Calculated properties

Crystal & Symmetry & System & Functional & Remark & Result \\
\hline
a single Ru adatom on Ru(0001) with Ga in a quarter of its top layer & - & - & r2SCAN+rVV10 & this method missed its lab check on metal adatoms; functionals disagree on its spin; the slab's magnetism may be an artefact; the added element's arrangement is assumed & adsorption energy from the free atom (negative if bound) -4.893 eV \\
unsupported 6-cation-layer slab model of the rutile (P42/mnm) TiO$_2$ (100) surface & - & 2×2 surface supercell (54 Å²), each surface carrying 2 additional O as peroxo species & r2SCAN+rVV10 & the same calculation in HSE06 missed its lab check; the k-mesh can miss a band edge & ionisation energy (from the bulk band edge, mean of both faces) 7.74 eV \\
cubic MgO & #225 & C atom occupying an O lattice site (C$_\text{O}$), defect charge of -2 & r2SCAN & such values missed their lab check, which had only other elements; the frozen core may make Mg's shifts 10 to 20% too large & initial-state Mg 2p binding-energy shift from the perfect crystal (mean over 6 atoms 2.1 Å from the defect's centre) -1.83 eV \\
amorphous SiO$_2$ (densified) & - & one NO molecule, single-cell bottleneck, ring: 8 Si + 8 O, centre to nearest atom of unperturbed glass: 1.93 Å, shortest contact: O–O 2.39 Å & r2SCAN+rVV10 & the glass is a bond-switching model; the search can miss sites where the gas takes an electron or reacts & length of the hop over the barrier 3.7 Å; largest net move of an atom of the glass in the hop over the barrier 0.3 Å; barrier of that single hop from its shallower side (at coarser settings) 0.38 eV; barrier of that single hop from its deeper side (at coarser settings) 0.89 eV \\
polar orthorhombic (Pca21) Hf0.5Zr0.5O2 with Al on 6.25% of the cation sites, Ce on 3.12% of the cation sites and compensating vacancies on 1.56% of the O sites & - & stress-free, one quasi-random Zr15Hf14Al2CeO63 cell, lowest unconstrained path found for polarization reversal in 32 formula units & LDA & not checked against measurements & switching barrier 25.0 meV per formula unit \\
fluorinated monoclinic HfO$_2$($\bar{1}$11) surface (18.3 F/nm²) & - & surface Hf atom (bonded to 5 F and 2 O, and to N of the adsorbate; 1.0 Å below the adsorbate-free surface's top heavy atom) beside intact adsorbed Hf(NMe2)4, at a coverage of 0.76/nm² & r2SCAN+rVV10 & the surface is metastable, as it has a lower form; a bond of the surface opens & shortest bond length Hf-F 2.02 Å; longest bond length Hf-F 2.24 Å; shortest bond length Hf-O 2.12 Å; longest bond length Hf-O 2.73 Å; bond length Hf-N (to the adsorbate) 2.16 Å \\
free-standing (0001) film of 6 cation layers cut from layered hexagonal (P63/mmc) GaN & - & 3.3 x 3.3 x 4.7 Å reference cell for hkl, uncovered surfaces & r2SCAN+rVV10 & not checked against measurements & mean bond length of N bound to 4 cations (at the surface) 2.01 Å; mean Bader charge of N bound to 4 cations (at the surface) -1.61 e \\
polar Pca2₁ phase of HfO$_2$ with 3.12 cat.% Sn & - & cell and ions relaxed to zero stress, single Hf$_{31}$SnO$_{64}$ SQS cell & r2SCAN & - & mean static permittivity (at fixed strain) 21.6; static permittivity along the long axis a (at fixed strain) 19.0; static permittivity along b (at fixed strain) 23.6; static permittivity along the polar axis c (at fixed strain) 22.3 \\
gaseous (CH3)2NCHC(CH3)2OH & - & - & ωB97M-V//ωB97X-D3(BJ) & not checked against measurements & adiabatic ionization energy 5.15 eV \\
interstitial N at the coincidence interface of Al-terminated θ-CuAl2(001) with TiN(001) & - & solute coverage 1 atom per 0.72 nm², 1:4 coincidence cell, 0° rotation, TiN strained 0.3% and 0.3% & r2SCAN & not checked against measurements; an idealized interface, with no sites tried inside the TiN & free-surface segregation energy from an interstitial site in bulk CuAl2 (negative if bound) (solute on the TiN fracture surface) 2.47 eV \\
fluorosilicate glass (SiOF) with 7% F (modelled as Si36F8O68) & - & one Kr atom, at one cell's bottleneck, in a ring of 11 Si and 11 O atoms, centred 1.65 Å from the nearest atom of the undisturbed glass, closest contact Kr to F 2.71 Å & r2SCAN on r2SCAN+rVV10 geometries & not checked against measurements; the glass is a bond-switching model & barrier to permeation (highest point of the easiest path through the glass, relative to the free gas) 1.62 eV; barrier to diffusion (highest point of the easiest path through the glass, relative to the lowest site) 1.67 eV \\
hexagonal HfCo$_3$B$_2$ & #191 & structure optimized with r2SCAN & HSE06 & the lattice has imaginary phonons at 295 K in one or more functionals & ballistic conductance per area (across the (0001) plane) 0.912 ×10¹⁵ S/m²; ballistic conductance per area (across the (10-10) plane) 0.328 ×10¹⁵ S/m²; ballistic conductance per area (across the (11-20) plane) 0.327 ×10¹⁵ S/m²; ballistic conductance per area (across the (10-11) plane) 0.792 ×10¹⁵ S/m² \\
a-GaZnO (Ga:Zn = 2:1) & - & O atom (bonded to 1 Ga and 2 Zn; 3.39 Å from the defect) at an O vacancy holding two H (charge 0; as two H on metals; the missing O was bonded to 3 Ga; nearest metals Ga at 1.6 Å, Ga at 2.2 Å, Ga at 3.1 Å, Zn at 3.2 Å and Ga at 3.3 Å) & r2SCAN & not checked against measurements; a learned potential made the glass; with the core hole its sign may differ & initial-state O 1s binding-energy shift (relative to its element's mean in the defect-free film) -0.25 eV; initial-state O 1s binding-energy shift (relative to the same atom without the defect) 0.36 eV \\
3C-SiC & F-43m & O on C's site next to a vacancy of C, in its lowest form at each charge & HSE06 & not checked against measurements & change in formation energy at a hydrostatic volume change of -1.5% (charge +2, Fermi level at the valence band top) -48 meV; change in formation energy at a hydrostatic volume change of +1.5% (charge +2, Fermi level at the valence band top) 34 meV; change in formation energy at -2% biaxial strain in the (001) plane in the most favourable orientation (charge +2, Fermi level at the valence band top) -52 meV; change in formation energy at +2% biaxial strain in the (001) plane in the most favourable orientation (charge +2, Fermi level at the valence band top) 272 meV; change in formation energy at -1% strain under uniaxial stress along [110] in the most favourable orientation (charge +2, Fermi level at the valence band top) -20 meV; change in formation energy at +1% strain under uniaxial stress along [110] in the most favourable orientation (charge +2, Fermi level at the valence band top) -58 meV \\
amorphous InGaZnO4 of low density (5.53 g/cm³) & - & Zn atom (bonded to 4 O; 3.38 Å from the defect) at an O vacancy holding one H (charge +1; as H on metal; the missing O was bonded to 1 In, 2 Ga and 1 Zn; nearest metals Ga at 1.7 Å, In at 2.5 Å, Ga at 2.6 Å, Zn at 2.7 Å and Ga at 3.4 Å) & r2SCAN & not checked against measurements; a learned potential made the glass; without the cell's charged background, about 0.2 eV higher per unit of positive charge; with the core hole its sign may differ & initial-state Zn 1s binding-energy shift (relative to its element's mean in the defect-free film) 0.44 eV; initial-state Zn 1s binding-energy shift (relative to the same atom without the defect) -0.18 eV \\
cubic Cu & #225 & (111) cleavage with Ga replacing Cu atoms at the fracture plane, Ga coverage 4.52 atoms nm⁻² or 1 per 4 primitive 1×1 cells, no net cell charge, cleavage through a 2.06 Å interlayer gap & PBEsol on rescaled r2SCAN geometries & not checked against measurements & change in the rigid work of separation per Ga atom (from the pure crystal's) -0.49 eV; peak traction (in rigid separation, estimated at r2SCAN's peak opening) 21.5 GPa; relative change in the peak traction (from the pure crystal's, estimated at r2SCAN's peak opening) -9.4 % \\
SiH$_2$Cl$_2$_ads → SiH$_2$Cl_ads + Cl_ads on silicon-terminated TaSi$_2$(10$\bar{1}$2) & - & - & rev-vdW-DF2 & this method missed its lab check & activation barrier from the adsorbed reactant 0.25 eV; energy of the transition state relative to the gas-phase reactant -0.63 eV \\
HfO2/SiO2 on Si(001) (model 2) & - & O atom (bonded to 2 Si at 1.60 to 1.68 Å with an angle of 146°; 3.0 Å from the defect's centre; 1.0 Å into the amorphous SiO2 from the Si/SiO2 interface at the channel's upper face) at a Si dangling bond (backed by three Si) (charge -1; 0.4 Å into the Si from the Si/SiO2 interface at the channel's upper face) in a stack & PBEsol ΔSCF on HSE06 geometries & atoms' shifts narrowly missed their lab check; one small model of the interface & core-level O 1s binding-energy shift (relative to the mean line inside the amorphous SiO2 on the channel's upper face without the defect) -1.31 eV; initial-state part of the O 1s shift (relative to the mean line inside the amorphous SiO2 on the channel's upper face without the defect) -0.56 eV; final-state (screening) part of the O 1s shift (relative to the mean line inside the amorphous SiO2 on the channel's upper face without the defect) -0.75 eV \\
amorphous In-Zn oxide (In:Zn = 1:1) & - & Zn atom (bonded to 4 O; 2.70 Å from the defect) at interstitial H (charge -1; as H on metal; nearest metals Zn at 1.7 Å, In at 1.8 Å, Zn at 2.7 Å, Zn at 2.8 Å and Zn at 2.8 Å) & r2SCAN & not checked against measurements; a learned potential made the glass; usually not the lowest form at this charge; without the cell's charged background, about 0.2 eV higher per unit of positive charge; with the core hole its sign may differ & initial-state Zn 1s binding-energy shift (relative to its element's mean in the defect-free film) 0.71 eV; initial-state Zn 1s binding-energy shift (relative to the same atom without the defect) -0.03 eV \\
perovskite-structured LaAlO$_3$ & - & epitaxial (001) film, 0% in-plane biaxial strain, P$\bar{1}$ symmetry, axes a$_{pc}$ ≤ b$_{pc}$ & LDA & the same calculation in PBEsol on the r2SCAN+rVV10 structure missed its lab check; its symmetry isn't settled & optical permittivity along a 4.77; optical permittivity along b 4.72; optical permittivity along c 4.78 \\
c-Si & - & Ni substitutional (Ni$_\text{Si}$), charge +1, spin 1/2, about C3v symmetry, nucleus: Si with 4 Si at 2.35 to 2.37 Å, 3.92 Å from the atom with the most spin, mean of 3 alike & HSE06 & sensitive to the k-mesh; the isotropic part lacks core polarization & principal ²⁹Si hyperfine value (smallest in size) -11.4 MHz; principal ²⁹Si hyperfine value (middle in size) -12.0 MHz; principal ²⁹Si hyperfine value (largest in size) -26.5 MHz \\
1T-RhTe$_2$ & #164 & structure optimized with r2SCAN & r2SCAN & without dispersion, so weakly bound layers or chains may lie too far apart & product ρλ of resistivity and mean free path (constant mean free path, along a) 11.6 ×10⁻¹⁶ Ω m²; product ρλ of resistivity and mean free path (constant mean free path, along c) 22.4 ×10⁻¹⁶ Ω m²; product ρλ of resistivity and mean free path (constant mean free path, from the conductivity's mean over directions) 13.9 ×10⁻¹⁶ Ω m² \\
asymmetric ($\bar{3}$ 0 1)/($\bar{5}$ $\bar{1}$ 8) grain boundary with a misorientation of 50° in C11b MoSi$_2$ & - & - & r2SCAN & - & radius of the largest interstitial hole, to the nearest nucleus 2.28 Å \\
Cu$_2$O(100) with 5.6 bridging OH/nm² (model of native copper oxide) & - & reaction O-H* + Mo(MeCp)(CO)2(NO) → O-Mo(CO)2(NO)* + MeCpH (Mo(MeCp)(CO)2(NO) = dicarbonyl(methylcyclopentadienyl)(nitrosyl)molybdenum), 1.43 nm² supercell & r2SCAN+rVV10 & - & length of the new Mo-O bond in the product 1.99 Å \\